- orthorhombic Au₅CsGa₈ (space group Cmmm, No. 65): r2SCAN+rVV10 mass per unit volume 9.38 g cm⁻³, energy relative to competing phases 38 meV atom⁻¹, cohesive energy per atom 3.37 eV atom⁻¹, D(E_F) 0.30 per eV per atom
- hexagonal HfO₃Ti₂ (space group P-6, No. 174): r2SCAN+U mass per unit volume 7.90 g cm⁻³, energy relative to competing phases 157 meV atom⁻¹
- Co2Ti10N5I3 (space group P-4m2): DFT-PBEsol mass per unit volume 5.23 g cm⁻³, energy relative to competing phases 140 meV atom⁻¹, D(E_F) 0.64 per eV per atom
- rhombohedral alite (Ca₃O₅Si): DFT (r2SCAN) mass per unit volume 3.09 g cm⁻³, energy relative to competing phases 52 meV atom⁻¹, cohesive energy per atom 6.04 eV atom⁻¹; vs lab value: density = 3.224 g/cm³ (hexagonal)
- orthorhombic CaH₃K (space group Pnma, No. 62): DFT (r2SCAN) mass per unit volume 1.56 g cm⁻³, energy relative to competing phases 34 meV atom⁻¹, cohesive energy per atom 2.47 eV atom⁻¹
- tetragonal AsBi₄Si₂₃W₁₂ (space group P4/nmm, No. 129): DFT (r2SCAN) mass per unit volume 10.01 g cm⁻³, energy relative to competing phases 23 meV atom⁻¹, D(E_F) 0.18 per eV per atom
- hexagonal B₁₀S₂Sc₇ (space group P-6m2, No. 187): DFT (r2SCAN) mass per unit volume 3.70 g cm⁻³, energy relative to competing phases 60 meV atom⁻¹, cohesive energy per atom 6.15 eV atom⁻¹, D(E_F) 0.34 per eV per atom
- hexagonal Al₂Fe₃Gd (space group P6/mmm, No. 191): DFT (r2SCAN) mass per unit volume 6.61 g cm⁻³, energy relative to competing phases 60 meV atom⁻¹, cohesive energy per atom 4.43 eV atom⁻¹, D(E_F) 0.45 per eV per atom
- As2Se3 (space group R-3m): r2SCAN+rVV10 mass per unit volume 5.56 g cm⁻³, energy relative to competing phases 36 meV atom⁻¹, cohesive energy per atom 2.95 eV atom⁻¹; vs lab value: As2Se3 (amorphous): density = 4.55 g/cm³; As2Se3 (phase not stated): cohesive energy = 2.93 eV per atom (heats of formation)
- tetragonal N₂TiZr (space group I4₁/amd, No. 141): DFT (r2SCAN) mass per unit volume 6.38 g cm⁻³, energy relative to competing phases 76 meV atom⁻¹, cohesive energy per atom 6.85 eV atom⁻¹, D(E_F) 0.41 per eV per atom
- trigonal K₆O (space group P-3m1, No. 164): DFT (r2SCAN) mass per unit volume 1.22 g cm⁻³, energy relative to competing phases 103 meV atom⁻¹, cohesive energy per atom 1.54 eV atom⁻¹, D(E_F) 0.48 per eV per atom
- Hg(NH2)Br (space group Pmma): rev-vdW-DF2 mass per unit volume 5.91 g cm⁻³, energy relative to competing phases 130 meV atom⁻¹
- orthorhombic CaInNaPbSe₄ (space group Imma, No. 74): DFT (r2SCAN) mass per unit volume 5.67 g cm⁻³, energy relative to competing phases 62 meV atom⁻¹, cohesive energy per atom 3.50 eV atom⁻¹
- tetragonal CLu₂O (space group P4/mmm, No. 123): DFT (r2SCAN) mass per unit volume 11.34 g cm⁻³, energy relative to competing phases 23 meV atom⁻¹, cohesive energy per atom 6.73 eV atom⁻¹, D(E_F) 0.09 per eV per atom
- HgIn2Te3Se (space group P1): r2SCAN+rVV10 mass per unit volume 6.31 g cm⁻³, energy relative to competing phases 8 meV atom⁻¹, cohesive energy per atom 2.74 eV atom⁻¹
- hexagonal S₂Ta (space group P6₃/mmc, No. 194): DFT (r2SCAN) mass per unit volume 6.61 g cm⁻³, energy relative to competing phases -20 meV atom⁻¹, cohesive energy per atom 5.82 eV atom⁻¹, D(E_F) 0.55 per eV per atom; vs lab value: density = 6.86 g/cm³ (hexagonal); S2Ta (phase not stated): cohesive energy = 5.87 eV per atom
- LuSc2N2 (space group P-3m1): r2SCAN+D4 mass per unit volume 6.57 g cm⁻³, energy relative to competing phases 71 meV atom⁻¹, D(E_F) 0.30 per eV per atom
- tetragonal Ca₂LuNSn (space group P4/mmm, No. 123): r2SCAN+rVV10 mass per unit volume 5.96 g cm⁻³, energy relative to competing phases 147 meV atom⁻¹, cohesive energy per atom 4.64 eV atom⁻¹, D(E_F) 0.04 per eV per atom
- rhombohedral La₂MgS₂Si₂ (space group R-3m, No. 166): DFT-PBEsol mass per unit volume 4.73 g cm⁻³, energy relative to competing phases 33 meV atom⁻¹, D(E_F) 0.25 per eV per atom
- Zr3Pt3Sb4 (space group I-43d): DFT (r2SCAN) mass per unit volume 10.60 g cm⁻³, energy relative to competing phases 64 meV atom⁻¹, cohesive energy per atom 5.34 eV atom⁻¹
- triclinic MgO₄W (space group P-1, No. 2): r2SCAN+U mass per unit volume 5.92 g cm⁻³, energy relative to competing phases 37 meV atom⁻¹; vs lab value: MgO4W (P2/c): density = 6.89 g/cm³
- MgZnSi2P4 (space group P21): r2SCAN+rVV10 mass per unit volume 2.83 g cm⁻³, energy relative to competing phases 17 meV atom⁻¹, cohesive energy per atom 3.85 eV atom⁻¹
- monoclinic F₆N₂O₈S₂Si (space group C2/m, No. 12): rev-vdW-DF2 mass per unit volume 2.35 g cm⁻³, energy relative to competing phases 34 meV atom⁻¹
- monoclinic FLaN (space group C2/m, No. 12): DFT (r2SCAN) mass per unit volume 5.95 g cm⁻³, energy relative to competing phases 130 meV atom⁻¹, cohesive energy per atom 5.82 eV atom⁻¹